Simulation summary

With r2SCAN, we obtain for SnAg₃Ba₄ (Pmm2, No. 25) a calculated Eg^SOC of 0.00 eV.
Calculations on Ag₂YLaSb₄ (P4mm, No. 99) with r2SCAN+rVV10 yield a calculated Eg^SOC of 0.00 eV.
Calculations on Ra2PdAmO6 (Fm-3m) with r2SCAN yield a calculated Eg^SOC of 0.00 eV.
With r2SCAN, we obtain for Pt₂La₄O (I4/mmm, No. 139) a calculated Eg^SOC of 0.00 eV.
With r2SCAN, we obtain for Al₂Pt₂PdLa (P3̄m1, No. 164) a calculated Eg^SOC of 0.00 eV.
Calculations on Ga₄Au₃MgCa₂ (P4̄m2, No. 115) with r2SCAN yield a calculated Eg^SOC of 0.00 eV.
With r2SCAN, we obtain for RuHf₂Si₂ (P4/mbm, No. 127) a calculated Eg^SOC of 0.00 eV.
With r2SCAN, we obtain for Al₂AuAgLa (I4̄m2, No. 119) a calculated Eg^SOC of 0.00 eV.
Calculations on LaY2Pt9 (R-3m) with r2SCAN yield a calculated Eg^SOC of 0.00 eV.
Calculations on MoWFe₂Ba₄O₁₂ (C2, No. 5) with HSE06 yield a calculated Eg^SOC of 1.59 eV.
With HSE06, we obtain for Ta3Se4 (P63/m) a calculated Eg^SOC of 0.00 eV.
Calculations on Zn₅Pd₆Sb (Cmmm, No. 65) with r2SCAN yield a calculated Eg^SOC of 0.00 eV.